At the r²SCAN+rVV10 level, the (10-10) facet of CdMg₄Te₅ (P3m1, No. 156) shows a depth of the conduction band minimum below the vacuum level in semilocal DFT of 3.71 eV and an E_vac − E_VBM (semilocal DFT) of 5.83 eV.

At the r²SCAN level, K2ZnSe2 (Ibam) shows a magnetization M of 0.00 μB/atom.

At the r²SCAN+rVV10 level, Cu₃Ca₂O₅ (Cmmm, No. 65) shows a crystallographic density Dx of 5.03 g cm⁻³, a signed distance to the hull of all other phases (positive above) of 34 meV per atom and a cohesive energy per atom of 4.89 eV per atom.

At the r²SCAN level, AlCdZr₂ (P4/mmm, No. 123) shows an enthalpy of formation of -0.29 eV per atom.